When Ba3 O9 Ti1 Zr2 in P4/mmm is calculated with SevenNet-0 (machine-learned potential), the average volume per atom is 14.7 A^3/atom.
We ran DFT (PBEsol) on hexagonal close-packed Pb and found that its (ρλ)_c is 8.191 10⁻¹⁶ Ω m².
We ran DFT (PBEsol) on ordered Si<sub>0.5</sub>Sn<sub>0.5</sub> in F-43m and found that its G<sub>Hill</sub> is 38.29 GPa, its Hill Young's modulus E<sub>H</sub> is 95.11 GPa, its E − E(P3m1) is 0.47 meV/atom, its Poisson's ratio (Voigt–Reuss–Hill average) is 0.242 and its theoretical Vickers hardness (H<sub>v</sub>, empirical model) is 5.782 GPa.
When Ag2 Al1 Cu1 in Pmm2 (in the Ag<sub>2</sub>CuSn lattice) is calculated with DFT (PBEsol), the calculated energy band gap is 0.00 eV.
As measured, unstrained SiC (2H, P63mc) has a band gap of 3.3 eV. When 2H-SiC in P6<sub>3</sub>mc (+3% (0001) biaxial strain, out-of-plane dimension fixed) is calculated with GFN1-xTB (tight binding), the calculated energy band gap is 2.88 eV.
When Hg1 Mg6 Te7 in R3m is calculated with r2SCAN+D3(BJ), the conduction-band effective mass is 0.15 m_e.
When Hf3S4Se2 in P-3m1 (P-3m1 order with 33% unlike pairs) is calculated with PBE+D3(BJ), the a-axis lattice constant is 3.643 Å, the lattice parameter c is 17.57 Å, the density ρ is 6.758 g/cm3 and the mean nearest-neighbour (NN) spacing is 2.569 Å.
When Cr1 Mn2 Ni3 P3 in Amm2 (biaxially strained by -1% in the (010) plane) is calculated with DFT (PBEsol), the total magnetic moment per atom is 0.77 μB/atom.